The reaction O-H* + HfCp(OMe)3 → O-Hf(OMe)3* + CpH (HfCp(OMe)3 = (cyclopentadienyl)trimethoxohafnium) at a full inhibitor layer of (dimethylamino)trimethylsilane (bound by SiMe3(NMe2) + H* → SiC3H9* + C2H7N; 2.5 per nm²), less one molecule per cell, on amorphous HfO₂ with 6.7 OH/nm² (1.19 nm² periodic slab, gas held at 10 Pa) was studied in transition-state theory on r²SCAN+rVV10 (remark: not checked against measurements; one patch of a glass that a learned potential made; with estimated vibrations), where its base-10 logarithm of the per-site net rate in s⁻¹ at 150 °C, assuming no competing reactions equals 1.0, its base-10 logarithm of the per-site net rate in s⁻¹ at 250 °C, assuming no competing reactions equals -0.4 and its base-10 logarithm of the per-site net rate in s⁻¹ at 350 °C, assuming no competing reactions equals -1.5.